Calculated properties

## aluminium nitride, point defect Tc$_{Al}$, charge +2, spin 1, about C3v symmetry, nucleus: Al with 4 N at 1.87 to 1.96 Å, 3.19 Å from the atom with the most spin, mean of 3 alike
DD-PBE0 on HSE06 geometries results
²⁷Al quadrupolar coupling constant: 6.99 MHz
Voronoi spin population of the atom: 0.010 electrons

## corundum (aluminum(III) oxide), point defect Ca$_{Al}$, charge +1, spin 1, about C1 symmetry, nucleus: Al with 6 O at 1.85 to 1.97 Å, 1.87 Å from the atom with the most spin
PBEsol on HSE06 geometries results
²⁷Al quadrupolar coupling constant: 1.28 MHz
Voronoi spin population of the atom: -0.003 electrons